Simulation summary

DFT-r2SCAN predicts that the P_Te defect in ordered ZnTe0.25Se0.75 (P-43m, #215) (1 in every 4 substituted) has a lattice constant a of 5.732 Å, a mean distance from the doped site to its 4 nearest neighbours of 2.296 Å and a change in volume per atom of -2.450 %. revPBE predicts that MoP2(010) surface (Cmc21, #36) (11.2 Å thick) (remark: doubtful: it includes the strain energy of another functional's geometry) has a surface energy of 1.1 J/m². LAK predicts that the Sr_Ba defect in Cu3LaBa2O6 (P4/mmm, #123) (1 in every 4 substituted) (remark: doubtful: it includes the strain energy of another functional's geometry) has a substitution energy of 0.0 eV. r2SCAN+D4 predicts that the neutral V_Se defect (next to 6 Sb) in BiSb3Se3Te3 (Cm, #8) (supercell size: 30 atoms, reference: pure elements) (remark: doubtful: it includes the strain energy of another functional's geometry) has a defect formation energy of 1.9 eV. rVV10 predicts that AlInSe2 (P1) has a volume of 27 Å³ per atom. DFT-PBEsol gives Pt3PdGe2Si2 (Pm, #6) a mean distance from Pd to its 10 nearest neighbours of 2.701 Å and a mean distance from Pt to its 10 nearest neighbours of 2.702 Å. DFT-PBEsol predicts that PdCo(10-10) surface (R-3m, #166) (5.3 Å thick) has a net moment of 1.1 μB per atom. DFT-HSE06 predicts that anatase TiO2(110) surface (6.7 Å thick) has an electron affinity of 3.8 eV. Experiment gives TiO2 (anatase, I41/amd) an electron affinity of 4.1 eV (conduction band minimum relative to vacuum).